DFT results

[hybrid DFT (HSE06)] silicon, Cr interstitial defect (Cr_i), charge +1, spin 5/2, about Td symmetry, nucleus: Si with 4 Si at 2.35 to 2.36 Å, 4.53 Å from the atom with the most spin, mean of 12 alike: net spin on the atom (in its Voronoi cell) = 0.007 electrons, net s spin on the atom (in its PAW sphere) = 0.001 electrons, net d spin on the atom (in its PAW sphere) = 0.001 electrons